{"formula": "MgMo2O4", "sg": "Fd-3m", "xc": "r²SCANh", "cell volume per atom [Å³/atom]": 11.7}
{"formula": "Zr3TcPd2", "sg": "P4/mmm", "xc": "r²SCAN", "cell volume per atom [Å³/atom]": 18.3}